First-principles data

crystal, system, functional, remark, "log10 of the defect's diffusivity in cm²/s (charge +2, at 100 °C)", "log10 of the defect's diffusivity in cm²/s (charge +2, at 200 °C)", "log10 of the defect's diffusivity in cm²/s (charge +2, at 300 °C)", "log10 of the defect's diffusivity in cm²/s (charge +2, at 400 °C)"
V_O defect in amorphous InGaZnO4 with a low density of 4.75 g/cm³, 168-atom model no. 5, HSE06 + transition-state theory with r2SCAN prefactors, a learned potential made the glass; not checked against measurements; corrected for the glass's own relaxation, -20.8, -16.7, -14.0, -12.1